DFT results

At the GGA-PBEsol level, a (100)-oriented PdCs2I6 surface [I4/mmm, tetragonal] (17.7 Å thick layer) shows an IP of 5.81 eV.

At the DFT-LDA level, a (010)-oriented AlNaK2As2 surface [Ibam, orthorhombic] (7.6 Å thick layer) shows an IP of 2.18 eV.